Computed values

Within SevenNet-0 (machine-learned potential), the point defect V_N⁰ in trigonal Zr6NO (P-31c, trigonal) (32-atom cell, from the pure elements) is found to have a formation energy of 3.9 eV.
Within SevenNet-0 (machine-learned potential), the monoclinic YHOSe (100) surface (P2_1/m, monoclinic) (10.3 Å film) is found to have a surface energy of 0.4 J/m².
Within DFT (r2SCAN), tetragonal Pd9HfMg2 (P4/mmm, tetragonal) is found to have a lattice constant a of 3.958 Å and a lattice constant c of 11.81 Å.
Within DFT (r2SCAN), ZrNb2VN4 (Pmm2) is found to have a lattice constant a of 2.977 Å, a lattice constant b of 5.469 Å and a lattice constant c of 5.165 Å.
A neutral As vacancy in CaAsP2 (P-1) (32-atom cell, from the pure elements) was studied in DFT-LDA (remark: doubtful: it includes the strain energy of another functional's geometry), where its formation energy equals 1.3 eV.
A neutral Sn-on-Se antisite (site 4 of 6) in a sheet of TiSnSSe3 (36-atom cell, from the pure elements) was studied in SevenNet-l3i5 (machine-learned potential), where its formation energy equals 0.7 eV.
Within DFT-LDA, hexagonal Ta3AsP2 (P-6m2, hexagonal) is found to have a density of states within about 0.4 eV of the Fermi level of 0.208 states/eV per atom.
Within DFT (r2SCAN), a neutral O interstitial in AuCu2Sn3 (P-3m1) (36-atom cell) is found to have a largest shift of a host atom of 0.365 Å.
Within WC, Ga substituting for Tl (site 1 of 2) in TlInBr3 (R3) (1 in 6) (remark: doubtful: it includes the strain energy of another functional's geometry) is found to have a substitution energy of 0.7 eV.
The point defect Ta_Ge in stannite HgCu2GeS4 (I-42m, tetragonal) (1 in 4) was studied in optB88-vdW+U, where its calculated widest gap near the Fermi level equals 0.541 eV and its calculated gap between filled and empty levels equals 0.000 eV. In experiments on undoped HgCu2GeS4 (high-temperature orthorhombic, Pmn21), the band gap is 1.6 eV.
The point defect N_O (site 4 of 4) in monoclinic RuBaO4 (P2_1/c, monoclinic) (1 in 16) was studied in DFT (r2SCAN), where its net spin moment of the cell equals 7 μB and its largest spin moment on one atom equals 0.916 μB.
Within r2SCAN+rVV10, the point defect B_i⁰ in monoclinic V3MoSe8 (Pm, monoclinic) (24-atom cell) (remark: doubtful) is found to have a largest shift of a host atom of 0.116 Å.
Within EAM (force field), orthorhombic CuAg2 (Fmmm, orthorhombic) is found to have a volume of 15 Å³ per atom.
Within r2SCAN+D3(BJ), rhombohedral arsenic telluride is found to have a calculated widest gap near the Fermi level of 0.279 eV and a calculated gap between filled and empty levels of 0.279 eV. As measured, As2Te3 (monoclinic, C2/m) has a band gap of 1.0 eV (0 K).
The point defect Ba_i⁰ in tetragonal NbBaAs (P4/nmm, tetragonal) (48-atom cell) was studied in DFT (r2SCAN), where its largest shift of a host atom equals 0.302 Å.
the tetragonal InMgBa4 (110) surface (P4/mmm, tetragonal) (12.0 Å film) was studied in hybrid DFT (HSE06), where its work function equals 2.5 eV.